{"formula": "LaMoNAs", "sg": "P4/nmm", "xc": "BEEF-vdW", "volume [Å³ per atom]": 18}